When CsCl-type AuZn is calculated with DFT (r2SCAN) (remark: not checked against measurements; the lattice has imaginary phonons at 295 K in one or more functionals), the ballistic conductance per unit area across the (001) plane is 0.911 ×10¹⁵ S/m², the ballistic conductance per unit area across the (110) plane is 0.892 ×10¹⁵ S/m², the ballistic conductance per unit area across the (111) plane is 0.928 ×10¹⁵ S/m² and the ⟨G/A⟩ in the ballistic limit, averaged over all plane normals is 0.905 ×10¹⁵ S/m².

When Ca$_2$Hg (space group Pnma, #62) (r2SCAN structure, axes b < a < c) is calculated with hybrid DFT (HSE06), the ballistic conductance per unit area across the (111) plane is 0.398 ×10¹⁵ S/m².

When Lu$_3$Os (space group Pnma, #62) (r2SCAN structure, axes c < a < b) is calculated with DFT (PBEsol), the ballistic conductance per unit area across the (111) plane is 0.229 ×10¹⁵ S/m².

We ran DFT (r2SCAN) on CrB-type NiB (remark: not checked against measurements) and found that its ballistic conductance per unit area across the (111) plane is 0.677 ×10¹⁵ S/m² and its ⟨G/A⟩ in the ballistic limit, averaged over all plane normals is 0.692 ×10¹⁵ S/m².

When SrAu$_3$Ge (space group P4/nmm, #129) (r2SCAN structure) is calculated with DFT (PBEsol), the ballistic conductance per unit area across the (001) plane is 0.562 ×10¹⁵ S/m², the ballistic conductance per unit area across the (100) plane is 0.515 ×10¹⁵ S/m², the ballistic conductance per unit area across the (110) plane is 0.443 ×10¹⁵ S/m², the ballistic conductance per unit area across the (101) plane is 0.586 ×10¹⁵ S/m² and the ballistic conductance per unit area across the (111) plane is 0.549 ×10¹⁵ S/m².

We ran DFT (r2SCAN) on Bi$_2$Nb$_3$S$_6$ (space group P6$_3$/mcm, #193) (r2SCAN structure) and found that its ballistic conductance per unit area across the (0001) plane is 0.130 ×10¹⁵ S/m², its ballistic conductance per unit area across the (10$\bar{1}$0) plane is 0.232 ×10¹⁵ S/m², its ballistic conductance per unit area across the (11$\bar{2}$0) plane is 0.234 ×10¹⁵ S/m² and its ballistic conductance per unit area across the (10$\bar{1}$1) plane is 0.235 ×10¹⁵ S/m².

We ran r2SCAN + spin-orbit coupling on Li2PdGa (space group F-43m) (r2SCAN structure) and found that its ballistic conductance per unit area across the (001) plane is 0.931 ×10¹⁵ S/m², its ballistic conductance per unit area across the (110) plane is 0.884 ×10¹⁵ S/m² and its ballistic conductance per unit area across the (111) plane is 0.902 ×10¹⁵ S/m².

We ran DFT (r2SCAN) on SrCu$_2$Si$_2$ (space group I4/mmm, #139) (remark: not checked against measurements) and found that its ballistic conductance per unit area across the (001) plane is 0.665 ×10¹⁵ S/m², its ballistic conductance per unit area across the (100) plane is 0.568 ×10¹⁵ S/m², its ballistic conductance per unit area across the (110) plane is 0.552 ×10¹⁵ S/m², its ballistic conductance per unit area across the (101) plane is 0.587 ×10¹⁵ S/m², its ballistic conductance per unit area across the (111) plane is 0.563 ×10¹⁵ S/m² and its ⟨G/A⟩ in the ballistic limit, averaged over all plane normals is 0.600 ×10¹⁵ S/m².

We ran DFT (PBEsol) on LaPtGa (space group Pnma, #62) (r2SCAN structure, axes b < a < c) and found that its ballistic conductance per unit area across the (111) plane is 0.357 ×10¹⁵ S/m².

When W$_3$NiB$_3$ (space group Cmcm, #63) (r2SCAN structure, axes a < b < c) is calculated with DFT (r2SCAN), the ballistic conductance per unit area across the (001) plane is 0.475 ×10¹⁵ S/m², the ballistic conductance per unit area across the (100) plane is 0.477 ×10¹⁵ S/m², the ballistic conductance per unit area across the (010) plane is 0.537 ×10¹⁵ S/m², the ballistic conductance per unit area across the (110) plane is 0.490 ×10¹⁵ S/m², the ballistic conductance per unit area across the (101) plane is 0.478 ×10¹⁵ S/m² and the ballistic conductance per unit area across the (011) plane is 0.539 ×10¹⁵ S/m².

We ran DFT (r2SCAN) on AgCd (space group Pm-3m) (remark: not checked against measurements; the lattice has imaginary phonons at 295 K in one or more functionals) and found that its ballistic conductance per unit area across the (001) plane is 0.828 ×10¹⁵ S/m², its ballistic conductance per unit area across the (110) plane is 0.804 ×10¹⁵ S/m², its ballistic conductance per unit area across the (111) plane is 0.854 ×10¹⁵ S/m² and its ⟨G/A⟩ in the ballistic limit, averaged over all plane normals is 0.826 ×10¹⁵ S/m².

When SrHg$_2$In$_2$ (space group I4/mmm, #139) (r2SCAN structure) is calculated with DFT (r2SCAN), the ballistic conductance per unit area across the (001) plane is 0.410 ×10¹⁵ S/m², the ballistic conductance per unit area across the (100) plane is 0.541 ×10¹⁵ S/m², the ballistic conductance per unit area across the (110) plane is 0.527 ×10¹⁵ S/m², the ballistic conductance per unit area across the (101) plane is 0.545 ×10¹⁵ S/m² and the ballistic conductance per unit area across the (111) plane is 0.528 ×10¹⁵ S/m².

We ran r2SCAN + spin-orbit coupling on Ba2Pd5Ge4 (space group Cmce) (r2SCAN structure, axes c < a < b) and found that its ballistic conductance per unit area across the (001) plane is 0.302 ×10¹⁵ S/m², its ballistic conductance per unit area across the (100) plane is 0.239 ×10¹⁵ S/m², its ballistic conductance per unit area across the (010) plane is 0.183 ×10¹⁵ S/m², its ballistic conductance per unit area across the (110) plane is 0.220 ×10¹⁵ S/m², its ballistic conductance per unit area across the (101) plane is 0.298 ×10¹⁵ S/m² and its ballistic conductance per unit area across the (011) plane is 0.286 ×10¹⁵ S/m².

We ran hybrid DFT (HSE06) on Lu$_6$Ni$_2$Ga (space group Immm, #71) (r2SCAN structure, axes a < b < c) and found that its ballistic conductance per unit area across the (001) plane is 0.159 ×10¹⁵ S/m², its ballistic conductance per unit area across the (100) plane is 0.271 ×10¹⁵ S/m², its ballistic conductance per unit area across the (010) plane is 0.192 ×10¹⁵ S/m², its ballistic conductance per unit area across the (110) plane is 0.236 ×10¹⁵ S/m², its ballistic conductance per unit area across the (101) plane is 0.229 ×10¹⁵ S/m² and its ballistic conductance per unit area across the (011) plane is 0.179 ×10¹⁵ S/m².

When ZrSi2-type HfSi$_2$ (r2SCAN structure, axes c < a < b) is calculated with r2SCAN + spin-orbit coupling, the ballistic conductance per unit area across the (001) plane is 0.406 ×10¹⁵ S/m², the ballistic conductance per unit area across the (100) plane is 0.354 ×10¹⁵ S/m², the ballistic conductance per unit area across the (010) plane is 0.216 ×10¹⁵ S/m², the ballistic conductance per unit area across the (110) plane is 0.348 ×10¹⁵ S/m², the ballistic conductance per unit area across the (101) plane is 0.376 ×10¹⁵ S/m² and the ballistic conductance per unit area across the (011) plane is 0.399 ×10¹⁵ S/m².

We ran LAK on LaCuSn (space group P63/mmc) (r2SCAN structure) and found that its ballistic conductance per unit area across the (0001) plane is 0.0768 ×10¹⁵ S/m², its ballistic conductance per unit area across the (10$\bar{1}$0) plane is 0.143 ×10¹⁵ S/m², its ballistic conductance per unit area across the (11$\bar{2}$0) plane is 0.146 ×10¹⁵ S/m² and its ballistic conductance per unit area across the (10$\bar{1}$1) plane is 0.137 ×10¹⁵ S/m².

When Pt2Si3 (space group P63/mmc) (r2SCAN structure) is calculated with DFT (PBEsol), the ballistic conductance per unit area across the (0001) plane is 0.493 ×10¹⁵ S/m², the ballistic conductance per unit area across the (10$\bar{1}$0) plane is 0.624 ×10¹⁵ S/m², the ballistic conductance per unit area across the (11$\bar{2}$0) plane is 0.623 ×10¹⁵ S/m² and the ballistic conductance per unit area across the (10$\bar{1}$1) plane is 0.613 ×10¹⁵ S/m².

When orthorhombic Ni$_2$Si (r2SCAN structure, axes b < a < c) is calculated with DFT (PBEsol), the ballistic conductance per unit area across the (001) plane is 0.608 ×10¹⁵ S/m², the ballistic conductance per unit area across the (100) plane is 0.681 ×10¹⁵ S/m², the ballistic conductance per unit area across the (010) plane is 0.651 ×10¹⁵ S/m², the ballistic conductance per unit area across the (110) plane is 0.677 ×10¹⁵ S/m², the ballistic conductance per unit area across the (101) plane is 0.676 ×10¹⁵ S/m² and the ballistic conductance per unit area across the (011) plane is 0.645 ×10¹⁵ S/m².

When SrNb$_4$O$_6$ (space group P4/mmm, #123) (r2SCAN structure) is calculated with DFT (PBEsol), the ballistic conductance per unit area across the (001) plane is 0.0517 ×10¹⁵ S/m², the ballistic conductance per unit area across the (100) plane is 0.380 ×10¹⁵ S/m², the ballistic conductance per unit area across the (110) plane is 0.384 ×10¹⁵ S/m², the ballistic conductance per unit area across the (101) plane is 0.368 ×10¹⁵ S/m² and the ballistic conductance per unit area across the (111) plane is 0.379 ×10¹⁵ S/m².

We ran r2SCAN + spin-orbit coupling on ZrNiSb (space group Pnma, #62) (r2SCAN structure, axes b < a < c) and found that its ballistic conductance per unit area across the (001) plane is 0.277 ×10¹⁵ S/m², its ballistic conductance per unit area across the (100) plane is 0.421 ×10¹⁵ S/m², its ballistic conductance per unit area across the (010) plane is 0.329 ×10¹⁵ S/m², its ballistic conductance per unit area across the (110) plane is 0.343 ×10¹⁵ S/m², its ballistic conductance per unit area across the (101) plane is 0.379 ×10¹⁵ S/m² and its ballistic conductance per unit area across the (011) plane is 0.320 ×10¹⁵ S/m².

We ran hybrid DFT (HSE06) on Zr$_2$CS MAX phase (space group P6$_3$/mmc, #194) (r2SCAN structure) and found that its ballistic conductance per unit area across the (0001) plane is 0.170 ×10¹⁵ S/m², its ballistic conductance per unit area across the (10$\bar{1}$0) plane is 0.284 ×10¹⁵ S/m², its ballistic conductance per unit area across the (11$\bar{2}$0) plane is 0.282 ×10¹⁵ S/m² and its ballistic conductance per unit area across the (10$\bar{1}$1) plane is 0.281 ×10¹⁵ S/m².

When Re$_3$N (space group P$\bar{6}$m2, #187) is calculated with r2SCAN + spin-orbit coupling (remark: not checked against measurements), the ballistic conductance per unit area across the (0001) plane is 0.967 ×10¹⁵ S/m², the ballistic conductance per unit area across the (10$\bar{1}$0) plane is 0.727 ×10¹⁵ S/m², the ballistic conductance per unit area across the (11$\bar{2}$0) plane is 0.737 ×10¹⁵ S/m², the ballistic conductance per unit area across the (10$\bar{1}$1) plane is 0.806 ×10¹⁵ S/m² and the ⟨G/A⟩ in the ballistic limit, averaged over all plane normals is 0.869 ×10¹⁵ S/m².

When YGe$_3$ (space group Cmcm, #63) (r2SCAN structure, axes c < a < b) is calculated with r2SCAN + spin-orbit coupling, the ballistic conductance per unit area across the (111) plane is 0.519 ×10¹⁵ S/m².

We ran DFT (PBEsol) on Ca$_2$InN (space group Cmcm, #63) (r2SCAN structure, axes a < c < b) and found that its ballistic conductance per unit area across the (111) plane is 0.327 ×10¹⁵ S/m².

We ran r2SCAN + spin-orbit coupling on LaPdP (space group P6$_3$/mmc, #194) (r2SCAN structure) and found that its ballistic conductance per unit area across the (0001) plane is 0.0604 ×10¹⁵ S/m², its ballistic conductance per unit area across the (10$\bar{1}$0) plane is 0.128 ×10¹⁵ S/m², its ballistic conductance per unit area across the (11$\bar{2}$0) plane is 0.127 ×10¹⁵ S/m² and its ballistic conductance per unit area across the (10$\bar{1}$1) plane is 0.120 ×10¹⁵ S/m².

We ran LAK on KRh$_2$As$_2$ (space group I4/mmm, #139) (r2SCAN structure) and found that its ballistic conductance per unit area across the (001) plane is 0.100 ×10¹⁵ S/m², its ballistic conductance per unit area across the (100) plane is 0.374 ×10¹⁵ S/m², its ballistic conductance per unit area across the (110) plane is 0.361 ×10¹⁵ S/m², its ballistic conductance per unit area across the (101) plane is 0.360 ×10¹⁵ S/m² and its ballistic conductance per unit area across the (111) plane is 0.354 ×10¹⁵ S/m².

When TiNiGe (space group Pnma) (r2SCAN structure, axes b < a < c) is calculated with DFT (r2SCAN), the ballistic conductance per unit area across the (001) plane is 0.0577 ×10¹⁵ S/m², the ballistic conductance per unit area across the (100) plane is 0.0436 ×10¹⁵ S/m², the ballistic conductance per unit area across the (010) plane is 0.0776 ×10¹⁵ S/m², the ballistic conductance per unit area across the (110) plane is 0.0724 ×10¹⁵ S/m², the ballistic conductance per unit area across the (101) plane is 0.0522 ×10¹⁵ S/m² and the ballistic conductance per unit area across the (011) plane is 0.0744 ×10¹⁵ S/m².

When LaIr4B4 (space group P42/n) (r2SCAN structure) is calculated with r2SCAN + spin-orbit coupling, the ballistic conductance per unit area across the (001) plane is 0.344 ×10¹⁵ S/m², the ballistic conductance per unit area across the (100) plane is 0.143 ×10¹⁵ S/m², the ballistic conductance per unit area across the (110) plane is 0.146 ×10¹⁵ S/m², the ballistic conductance per unit area across the (101) plane is 0.317 ×10¹⁵ S/m² and the ballistic conductance per unit area across the (111) plane is 0.295 ×10¹⁵ S/m².

We ran hybrid DFT (HSE06) on Ca$_3$Al$_2$Si$_2$ (space group Immm, #71) (r2SCAN structure, axes a < b < c) and found that its ballistic conductance per unit area across the (111) plane is 0.252 ×10¹⁵ S/m².

We ran DFT (r2SCAN) on Na$_2$Ca$_2$Ta$_3$O$_{10}$ (space group I4/mmm, #139) (r2SCAN structure) and found that its ballistic conductance per unit area across the (001) plane is 0.00127 ×10¹⁵ S/m², its ballistic conductance per unit area across the (100) plane is 0.189 ×10¹⁵ S/m², its ballistic conductance per unit area across the (110) plane is 0.193 ×10¹⁵ S/m², its ballistic conductance per unit area across the (101) plane is 0.187 ×10¹⁵ S/m² and its ballistic conductance per unit area across the (111) plane is 0.192 ×10¹⁵ S/m².

We ran DFT (PBEsol) on Lu$_3$Ir$_3$Ga$_8$ (space group Immm, #71) (r2SCAN structure, axes a < b < c) and found that its ballistic conductance per unit area across the (001) plane is 0.268 ×10¹⁵ S/m², its ballistic conductance per unit area across the (100) plane is 0.422 ×10¹⁵ S/m², its ballistic conductance per unit area across the (010) plane is 0.378 ×10¹⁵ S/m², its ballistic conductance per unit area across the (110) plane is 0.425 ×10¹⁵ S/m², its ballistic conductance per unit area across the (101) plane is 0.412 ×10¹⁵ S/m² and its ballistic conductance per unit area across the (011) plane is 0.359 ×10¹⁵ S/m².

We ran hybrid DFT (HSE06) on AuAl (space group P21/m) (remark: not checked against measurements) and found that its ballistic conductance per unit area across the (001) plane is 0.637 ×10¹⁵ S/m², its ballistic conductance per unit area across the (100) plane is 0.402 ×10¹⁵ S/m², its ballistic conductance per unit area across the (010) plane is 0.482 ×10¹⁵ S/m², its ballistic conductance per unit area across the (110) plane is 0.494 ×10¹⁵ S/m², its ballistic conductance per unit area across the (101) plane is 0.549 ×10¹⁵ S/m² and its ballistic conductance per unit area across the (011) plane is 0.546 ×10¹⁵ S/m².